Calculated properties

bare monoclinic HfO2(-111), reaction Hf(NEtMe)4 → Hf(NEtMe)3* + NEtMe* (dissociative adsorption), 1.31 nm² cell
functional: r²SCAN+rVV10
remark: not checked against measurements; a more strongly bound state lies off this path
adsorption energy before reaction (negative if bound): -3.61 eV

bare AlN(10-10) surface, Cl atom (bonded to Al of the surface) of the adsorbed product of the step MoO2Cl2 → MoO2Cl* + Cl*, coverage 1.08 × 10¹⁴ cm⁻²
functional: r²SCAN ΔSCF on r²SCAN+rVV10 geometries
remark: its lab check passed, but had no case like this; the product may have lower forms
core-level Cl 2p3/2 binding energy (from the vacuum level of the adsorbate-free surface, calibrated to one measured line): 203.60 eV

tetragonal barium titanate (P4mm), hafnium replacing barium
functional: r2SCAN
remark: the perfect host is probably unstable at 0 K
distance from the Hf atom to its nearest neighbour, O (charge +2): 2.01 Å
displacement of the Hf atom from the lattice site (charge +2): 0.87 Å

a parallel bilayer of ZrS2 on H-MoTe2 in AbA AbC stacking, sites lettered from the bottom, anions in capitals, strained to a common lattice
functional: optB86b-vdW
remark: not checked against measurements; rough, as the gap is nearly or fully closed
electrostatic potential step (vacuum above minus below): -488.0 mV

yttrium-doped tetragonal HfO2 (space group P42/nmc) with Y on 6.25% of its cation sites and compensating vacancies on 1.56% of its O sites, coherent with the (111) plane of the polar phase at -2% biaxial strain, in its own most stable orientation, one SQS supercell (Hf30Y2O63)
functional: r²SCAN+rVV10
remark: not checked against measurements; the tetragonal cell is distorted, and is tetragonal only on average
mean optical permittivity: 4.64

gas-phase dissociation SeMe(vinyl) → SeMe + C2H3
functional: B2GP-PLYP-D3(BJ)//ωB97X-D3(BJ)
remark: not checked against measurements
bond dissociation energy at 0 K: 3.10 eV

N located at the Σ5 (001) twist grain boundary of fcc Ir, one solute per 0.74 nm² of boundary area
functional: RPBE
remark: only its sign in r2SCAN was checked against measurements
Rice-Wang change in the work of separation per solute atom (negative if embrittling) (solute at its most stable site on either fracture surface): -2.08 eV

chromium-doped AlN, rocksalt phase, doping level 16.7% of cation sites, cell and ions relaxed to zero stress, single Al40Cr8N48 SQS cell
functional: HSE06 on r²SCAN+rVV10 geometries
remark: the same calculation in r2SCAN+rVV10 missed its lab check; an electronic state is unsure
energy relative to the wurtzite phase: 4.7 meV per formula unit

MFM capacitor of tetragonal (P4mm) KNbO3 (001) with its VN(001) top and bottom electrodes shorted, 17 cation planes thick, ending in NbO2, rock-salt VN strained to fit the film, abrupt single-domain model
functional: r²SCAN+rVV10
remark: not checked against measurements; sensitive to the k-mesh; carriers spilled into the film in r2SCAN+rVV10, so barriers and fields reflect a pinned band edge, not the interface
electric displacement field in the film's middle: 35.3 μC/cm²

amorphous In-Ga-Zn oxide (In:Ga:Zn = 1:3:2), O atom (bonded to 1 In and 2 Zn at 1.94 to 2.10 Å), defect-free, quenched sample 1
functional: HSE06 on r²SCAN geometries
remark: such values missed their lab check; a learned potential made the glass
quadrupole coupling C_Q of ¹⁷O: 3.27 MHz

amorphous InGaZnO4 quenched at 270 K/ps, O atom (bonded to 1 In, 2 Ga and 1 Zn; 2.40 Å from the defect) at an O vacancy (charge +2; the missing O was bonded to 1 Ga and 2 Zn; nearest metals Ga at 2.0 Å, Ga at 3.0 Å, Zn at 3.0 Å, Zn at 3.0 Å and Ga at 3.1 Å)
functional: r2SCAN
remark: such values missed their lab check; a learned potential made the glass; includes a lasting rearrangement of the glass
quadrupole coupling C_Q of ¹⁷O: -4.02 MHz
field-gradient asymmetry η: 0.80

Pt(110)
functional: RPBE
work function: 5.07 eV